Computed values

Q: What does PBEsol give for the (11-20) facet of rhombohedral CaTlScN<sub>2</sub> (calcium thallium scandium nitride) (R3m, #160) (d<sub>slab</sub> = 3.4 Å)?
A: The surface energy is 1.16 J/m2.

Q: What does PBE give for the (001) facet of cubic CuSe<sub>2</sub> (copper selenide) (Pa-3, #205) (d<sub>slab</sub> = 9.1 Å) (remark: doubtful: it includes the strain energy of another functional's geometry)?
A: The surface energy is 0.10 J/m2.

Q: What does PBE give for the (10-10) facet of trigonal intermetallic NiPd (P-3m1, #164) (d<sub>slab</sub> = 9.3 Å)?
A: The surface energy is 1.29 J/m2.

Q: What does LDA give for the (11-20) surface of MgZnO2 (P3m1) (9.8 Å film) (remark: doubtful: it includes the strain energy of another functional's geometry)?
A: The surface energy is 1.53 J/m2.

Task: estimate the PET-OMAD-S (machine-learned potential) result for the (0001) facet of hexagonal intermetallic HgSn<sub>3</sub> (P6<sub>3</sub>/mmc, #194) (d<sub>slab</sub> = 5.5 Å).
Answer: surface energy 0.31 J/m2

Q: What does PBEsol give for the (10-10) facet of C14 HfAl<sub>2</sub> (P6<sub>3</sub>/mmc, #194) (d<sub>slab</sub> = 13.5 Å)?
A: The surface energy is 1.86 J/m2.

Q: What does PBEsol give for the (010) facet of monoclinic ordered GeS<sub>0.5</sub>Se<sub>0.5</sub> (Cm, #8) (d<sub>slab</sub> = 3.8 Å)?
A: The surface energy is 0.26 J/m2.

Task: estimate the SevenNet-0 (machine-learned potential) result for the (010) facet of orthorhombic Na<sub>3</sub>Ag<sub>2</sub>F<sub>5</sub> (sodium silver fluoride) (Immm, #71) (d<sub>slab</sub> = 9.7 Å).
Answer: surface energy 0.24 J/m2